{"compound": "CsScMnBr6 (cesium scandium manganese bromide)", "space_group": "P312, No. 149", "method": "DFT-HSE06", "E_form [eV per atom]": -1.8}
{"compound": "RuCo2Ni3Al6 intermetallic", "space_group": "I4mm, No. 107", "system": "neutral Ni-site vacancy (site 2 of 3), pure-element reservoirs, 24-atom supercell", "method": "rev-vdW-DF2", "remark": "doubtful: it includes the strain energy of another functional's geometry", "E_form [eV]": 1.5}